First-principles data

compound & space group & theory & θ$_D$^el [K] \\
\hline
RuCuTi2 & P4/mmm & GGA-PBEsol & 405.6 \\